Calculated properties

Q: What does LDA give for AlBGaSb₃ (Imm2, No. 44)?
A: The vt (polycrystal) is 2.777 km s⁻¹ and the ΘD (elastic) is 316.8 K.

Task: estimate the MACE-MPA-0 (machine-learned potential) result for Sc6InGa2S3 (C2/m).
Answer: vt (polycrystal) 3.242 km s⁻¹ and ΘD (elastic) 396.5 K